First-principles data

Formula  Space group  Theory  Hubbard-I f-to-conduction-band excitation energy [eV]
Gd2ZrO5  Cmcm  PBEsol  9.4
orthorhombic K₂HoF₅  Pnma  PBEsol  8.1